First-principles data

| Crystal | Space group | Functional | Result |
|---|---|---|---|
| Rb2EuBr5 | Pnma | r2SCAN+rVV10 | computed E_gap 0.15 eV |
| La2Mg2Rh4B | I4/mmm | r2SCAN | R at λ = 450 nm 44 %; R at λ = 550 nm 52 %; R at λ = 633 nm 54 %; R at λ = 650 nm 54 % |